Calculated properties

## bixbyite In2O3 (space group Ia-3), N on O's site next to a vacancy of In, charge +1, spin 1/2, on the In site with 6 O at a mean 2.19 Å, about C1 symmetry, nucleus: In with 6 O at 2.15 to 2.33 Å, 3.49 Å from the atom with the most spin
HSE06 hybrid DFT results
remark: this charge is never the stable one
quadrupole coupling eQVzz/h of ¹¹⁵In: 191 MHz
field-gradient asymmetry η: 0.51
net spin on the atom (in its Voronoi cell): 0.003 electrons
net s spin on the atom (in its PAW sphere): 0.001 electrons
net p spin on the atom (in its PAW sphere): 0.001 electrons
net d spin on the atom (in its PAW sphere): 0.001 electrons